crystal & space group & system & method & remark & result & experimental value \\
\hline
trigonal Ni$_2$SeTe & No. 164 & - & PET-OMat-S (machine-learned potential) & - & shear modulus (Hill average) 23.36 GPa; Young's modulus (Hill average) 65.08 GPa; elastic constant C11 142.0 GPa; elastic constant C12 92.11 GPa; elastic constant C13 76.67 GPa; elastic constant C33 139.3 GPa & - \\
trigonal Al$_2$AsBi & No. 156 & - & PET-MAD-S 1.6 (machine-learned potential) & - & shear modulus (Hill average) 29.48 GPa; Young's modulus (Hill average) 74.88 GPa; elastic constant C11 93.50 GPa; elastic constant C12 37.29 GPa; elastic constant C13 26.95 GPa; elastic constant C33 119.7 GPa & - \\
hexagonal CdIn$_2$GeO$_6$ & No. 187 & - & MACE-MPA-0 (machine-learned potential) & - & shear modulus (Hill average) 27.46 GPa; Young's modulus (Hill average) 74.04 GPa; elastic constant C11 188.0 GPa; elastic constant C12 152.1 GPa; elastic constant C13 44.70 GPa; elastic constant C33 62.08 GPa & - \\
rock salt lanthanum monophosphide & - & - & PET-OMAD-S (machine-learned potential) & - & shear modulus (Hill average) 20.14 GPa; Young's modulus (Hill average) 54.96 GPa; elastic constant C11 151.6 GPa; elastic constant C12 25.64 GPa; elastic constant C44 7.02 GPa & - \\
tetragonal YMnBi$_2$ & No. 139 & - & MACE-MPA-0 (machine-learned potential) & - & shear modulus (Hill average) 22.90 GPa; Young's modulus (Hill average) 60.58 GPa; elastic constant C11 86.26 GPa; elastic constant C12 48.58 GPa; elastic constant C13 41.08 GPa; elastic constant C33 79.84 GPa & - \\
trigonal Cd$_3$BeSe$_3$Te & No. 156 & - & PET-OMAD-S (machine-learned potential) & - & shear modulus (Hill average) 17.81 GPa; Young's modulus (Hill average) 47.98 GPa; elastic constant C11 72.32 GPa; elastic constant C12 40.39 GPa; elastic constant C13 36.13 GPa; elastic constant C33 103.7 GPa & - \\
rhombohedral YLuO$_3$ & No. 155 & - & PBEsol & - & shear modulus (Hill average) 68.15 GPa; Young's modulus (Hill average) 178.2 GPa; elastic constant C11 278.5 GPa; elastic constant C12 140.0 GPa; elastic constant C13 99.99 GPa & - \\
CaSrTa2O6 & P4/mmm & - & MACE-MPA-0 (machine-learned potential) & - & shear modulus (Hill average) 61.19 GPa; Young's modulus (Hill average) 165.6 GPa; elastic constant C11 362.6 GPa; elastic constant C12 103.0 GPa; elastic constant C13 99.25 GPa; elastic constant C33 364.9 GPa & - \\
orthorhombic IrPtSi$_2$ & No. 31 & - & PET-OMat-S (machine-learned potential) & - & shear modulus (Hill average) 95.95 GPa; Young's modulus (Hill average) 248.6 GPa & - \\
orthorhombic ZrMo$_3$S$_8$ & No. 25 & - & GFN1-xTB (tight binding) & doubtful: it relaxed to a cell whose proportions differ from the given one's by over 8% & shear modulus (Hill average) 20.34 GPa; Young's modulus (Hill average) 53.99 GPa & - \\
trigonal CsMgBiH$_6$ & No. 156 & - & r²SCAN & doubtful: the cell is unstable against strain in DFT & shear modulus (Hill average) 3.07 GPa; Young's modulus (Hill average) 8.25 GPa; elastic constant C11 12.79 GPa; elastic constant C12 8.38 GPa; elastic constant C13 5.82 GPa; elastic constant C33 14.25 GPa & - \\
tetragonal MnFe$_5$Ni$_6$ & No. 123 & - & MEAM (force field) & - & shear modulus (Hill average) 69.41 GPa; Young's modulus (Hill average) 184.1 GPa; elastic constant C11 324.3 GPa; elastic constant C12 87.35 GPa; elastic constant C13 113.2 GPa; elastic constant C33 309.6 GPa & - \\
orthorhombic La$_2$TiNbO$_7$ & No. 40 & - & MACE-MPA-0 (machine-learned potential) & - & shear modulus (Hill average) 43.74 GPa; Young's modulus (Hill average) 114.1 GPa; Poisson's ratio (Hill average) 0.305; longitudinal speed of sound in a polycrystal 5.308 km/s; transverse speed of sound in a polycrystal 2.813 km/s; elastic Debye temperature 383.9 K & - \\
CoRuMn2Ge2 & P-6m2, #187 & - & PET-OMat-S (machine-learned potential) & - & shear modulus (Hill average) 33.59 GPa; Young's modulus (Hill average) 93.41 GPa; elastic constant C11 252.0 GPa; elastic constant C12 169.9 GPa; elastic constant C13 69.17 GPa; elastic constant C33 200.4 GPa & - \\
4H-Si & P63/mmc & - & PBEsol & - & shear modulus (Hill average) 60.92 GPa; Young's modulus (Hill average) 150.2 GPa; elastic constant C11 183.5 GPa; elastic constant C12 55.76 GPa; elastic constant C13 41.10 GPa & Si (Fd-3m): shear modulus 66.2 GPa, Young's modulus 163 GPa \\
ScLuAl2O6 & P-3m1 & - & PET-OMat-S (machine-learned potential) & - & shear modulus (Hill average) 95.54 GPa; Young's modulus (Hill average) 245.1 GPa; elastic constant C11 290.4 GPa; elastic constant C12 128.2 GPa; elastic constant C13 143.0 GPa; elastic constant C33 281.7 GPa & - \\
tetragonal Zn$_3$SeTe$_2$ & No. 119 & - & r²SCAN & - & shear modulus (Hill average) 27.15 GPa; Young's modulus (Hill average) 69.80 GPa; elastic constant C11 97.79 GPa; elastic constant C12 23.69 GPa; elastic constant C13 42.54 GPa & - \\
Ru & Fm-3m & - & GFN1-xTB (tight binding) & - & shear modulus (Hill average) 151.5 GPa; Young's modulus (Hill average) 367.8 GPa; elastic constant C11 347.4 GPa; elastic constant C12 148.1 GPa; elastic constant C44 200.6 GPa; Poisson's ratio (Hill average) 0.214 & Ru (P63/mmc): Young's modulus 431.49 GPa (polycrystal, 298 K); Ru (hcp, P63/mmc): shear modulus 173 GPa, Poisson's ratio 0.25 \\
orthorhombic B$_3$PAsSb & No. 44 & - & MACE-MPA-0 (machine-learned potential) & - & shear modulus (Hill average) 62.79 GPa; Young's modulus (Hill average) 166.0 GPa; Poisson's ratio (Hill average) 0.322; Vickers hardness (empirical estimate) 9.481 GPa; longitudinal speed of sound in a polycrystal 6.948 km/s; transverse speed of sound in a polycrystal 3.560 km/s & - \\
W6Mo & Fmmm & - & EAM (force field) & - & shear modulus (Hill average) 153.7 GPa; Young's modulus (Hill average) 394.8 GPa; Poisson's ratio (Hill average) 0.284; longitudinal speed of sound in a polycrystal 5.329 km/s; transverse speed of sound in a polycrystal 2.926 km/s; elastic Debye temperature 386.7 K & - \\
rhombohedral NiZnTi$_2$O$_6$ & No. 146 & - & rigid-ion Morse (force field) & - & shear modulus (Hill average) 78.53 GPa; Young's modulus (Hill average) 204.2 GPa; elastic constant C11 334.0 GPa; elastic constant C12 132.6 GPa; elastic constant C13 83.47 GPa; elastic constant C33 282.9 GPa & - \\
orthorhombic Ag$_3$Cu$_3$Sn$_2$ & No. 38 & - & PET-OMat-S (machine-learned potential) & - & shear modulus (Hill average) 18.19 GPa; Young's modulus (Hill average) 50.93 GPa; Poisson's ratio (Hill average) 0.400; longitudinal speed of sound in a polycrystal 3.461 km/s; transverse speed of sound in a polycrystal 1.415 km/s; elastic Debye temperature 184.8 K & - \\
Li8GeO6 & P63cm & - & LDA & - & shear modulus (Hill average) 57.88 GPa; Young's modulus (Hill average) 142.3 GPa; elastic constant C11 160.3 GPa; elastic constant C12 53.18 GPa; elastic constant C13 50.87 GPa & - \\
orthorhombic Hf$_2$Ti$_5$N$_7$ & No. 71 & - & GFN1-xTB (tight binding) & - & shear modulus (Hill average) 105.7 GPa; Young's modulus (Hill average) 272.3 GPa; Poisson's ratio (Hill average) 0.288; longitudinal speed of sound in a polycrystal 6.406 km/s; transverse speed of sound in a polycrystal 3.492 km/s; elastic Debye temperature 547.5 K & - \\
Sc2V2IrCu & P4/mmm & - & SevenNet-l3i5 (machine-learned potential) & - & shear modulus (Hill average) 29.54 GPa; Young's modulus (Hill average) 81.53 GPa; elastic constant C11 142.4 GPa; elastic constant C12 87.91 GPa; elastic constant C13 105.2 GPa; elastic constant C33 139.1 GPa & - \\
monoclinic Pd$_8$GeSi$_7$ & No. 8 & - & SevenNet-0 (machine-learned potential) & doubtful: it relaxed to a cell whose proportions differ from the given one's by over 8% & shear modulus (Hill average) 27.37 GPa; Young's modulus (Hill average) 76.68 GPa & - \\
rhombohedral CaMgFe$_4$O$_8$ & No. 160 & - & rigid-ion Morse (force field) & - & shear modulus (Hill average) 59.91 GPa; Young's modulus (Hill average) 161.2 GPa; elastic constant C11 269.0 GPa; elastic constant C12 125.6 GPa; elastic constant C13 123.3 GPa; elastic constant C33 283.1 GPa & - \\
B2 VRu & - & - & PET-OMat-S (machine-learned potential) & - & shear modulus (Hill average) 68.56 GPa; Young's modulus (Hill average) 186.8 GPa; elastic constant C11 285.0 GPa; elastic constant C12 197.5 GPa; elastic constant C44 92.66 GPa & - \\
ZrGeO4 & I-4m2 & - & PBEsol & - & shear modulus (Hill average) 54.60 GPa; Young's modulus (Hill average) 148.8 GPa; elastic constant C11 307.4 GPa; elastic constant C12 100.1 GPa; elastic constant C13 136.7 GPa & - \\
cubic BaSrPb$_2$O$_6$ & No. 225 & at the lattice parameters of BaSrTi$_2$O$_6$ & PBEsol & - & shear modulus (Hill average) 113.7 GPa; Young's modulus (Hill average) 306.1 GPa; elastic constant C11 608.0 GPa; elastic constant C12 194.2 GPa; elastic constant C44 74.35 GPa; Poisson's ratio (Hill average) 0.346 & - \\
tetragonal Hf$_4$Ti$_2$SiGeO$_{16}$ & No. 115 & - & PET-OMat-S (machine-learned potential) & - & shear modulus (Hill average) 71.50 GPa; Young's modulus (Hill average) 192.0 GPa; elastic constant C11 352.1 GPa; elastic constant C12 93.05 GPa; elastic constant C13 136.7 GPa; elastic constant C33 404.8 GPa & - \\
Al3PAs2 & C2221 & - & GFN1-xTB (tight binding) & - & shear modulus (Hill average) 31.77 GPa; Young's modulus (Hill average) 82.51 GPa; highest zone-centre vibration of the computed cell 408.0 cm⁻¹; energy relative to the I-4m2 order -4.186 meV/atom & - \\